First-principles data

LDA run on CsRb3Au4 in Im-3m finished: v_t (polycrystal) = 1.083 km/s, Debye temperature from elastic constants = 115.1 K
PET-MAD-S 1.6 (machine-learned potential) run on Al₃GaAs₂Sb₂ in No. 156 finished: v_t (polycrystal) = 2.747 km/s, Debye temperature from elastic constants = 306.7 K
GGA-PBEsol run on Mg₂TiSiO₆ in No. 146 finished: v_t (polycrystal) = 5.490 km/s, Debye temperature from elastic constants = 864.0 K
SevenNet-l3i5 (machine-learned potential) run on Ta₅NbHgSn in No. 25 finished: v_t (polycrystal) = 1.597 km/s, Debye temperature from elastic constants = 202.3 K
EAM (force field) run on Co₂PdPt₃Ni₂ in No. 38 finished: v_t (polycrystal) = 2.010 km/s, Debye temperature from elastic constants = 288.4 K
GGA-PBE run on In₃GaP₂As₂ in No. 42 finished: v_t (polycrystal) = 2.510 km/s, Debye temperature from elastic constants = 279.1 K
PET-OMat-S (machine-learned potential) run on Pt₄Bi₅P₃ in No. 146 finished: v_t (polycrystal) = 1.748 km/s, Debye temperature from elastic constants = 208.0 K
PET-OMat-S (machine-learned potential) run on Ba₂MoWO₈ in No. 82 finished: v_t (polycrystal) = 2.058 km/s, Debye temperature from elastic constants = 263.9 K
PET-OMat-S (machine-learned potential) run on Sn3GeTe2Se2 in Cm finished: v_t (polycrystal) = 1.562 km/s, Debye temperature from elastic constants = 165.8 K
PET-OMat-S (machine-learned potential) run on ordered Pt₃Si₀.₅Ge₁.₅ in No. 12 finished: v_t (polycrystal) = 1.934 km/s, Debye temperature from elastic constants = 256.1 K
EAM (force field) run on Fe₂NiPt₅ in No. 139 finished: v_t (polycrystal) = 1.955 km/s, Debye temperature from elastic constants = 276.6 K
GGA-PBEsol run on Na₆SO₅ in No. 143 finished: v_t (polycrystal) = 2.400 km/s, Debye temperature from elastic constants = 334.0 K
SevenNet-0 (machine-learned potential) run on As3PNb4O16 in P1 finished: v_t (polycrystal) = 2.575 km/s, Debye temperature from elastic constants = 353.6 K
MACE-MPA-0 (machine-learned potential) run on Y₄BiSb₃ in No. 221 finished: v_t (polycrystal) = 2.324 km/s, Debye temperature from elastic constants = 245.7 K
SevenNet-0 (machine-learned potential) run on Th₈CdCu₃ in No. 89 finished: v_t (polycrystal) = 1.145 km/s, Debye temperature from elastic constants = 129.3 K
MACE-MPA-0+D3(BJ) (machine-learned potential) run on Sn₄S₃O₅ in No. 1 finished: v_t (polycrystal) = 2.273 km/s, Debye temperature from elastic constants = 304.0 K
MACE-MPA-0 (machine-learned potential) run on TaNb₂N₅ in No. 36 finished: v_t (polycrystal) = 3.025 km/s, Debye temperature from elastic constants = 429.9 K
GGA-PBEsol run on PdNiGeSi in No. 25 finished: v_t (polycrystal) = 2.316 km/s, Debye temperature from elastic constants = 327.5 K
SevenNet-l3i5+D3(BJ) (machine-learned potential) run on TaNbP2O10 in P4mm finished: v_t (polycrystal) = 3.570 km/s, Debye temperature from elastic constants = 514.4 K
rigid-ion Morse (force field) run on TiSnGe₄O₁₂ in No. 5 finished: v_t (polycrystal) = 3.622 km/s, Debye temperature from elastic constants = 506.6 K
MACE-MPA-0 (machine-learned potential) run on CuAu-ordered In₀.₅Ga₀.₅P in No. 115 finished: v_t (polycrystal) = 2.901 km/s, Debye temperature from elastic constants = 335.1 K
SevenNet-l3i5 (machine-learned potential) run on Al₂GaNb₃N₈ in No. 6 finished: v_t (polycrystal) = 2.935 km/s, Debye temperature from elastic constants = 407.7 K
MACE-MPA-0+D3(BJ) (machine-learned potential) run on Lu₄SO₅ in No. 5 finished: v_t (polycrystal) = 2.307 km/s, Debye temperature from elastic constants = 314.0 K
MACE-MPA-0 (machine-learned potential) run on BaSrZrRuO₆ in No. 8 finished: v_t (polycrystal) = 3.122 km/s, Debye temperature from elastic constants = 430.4 K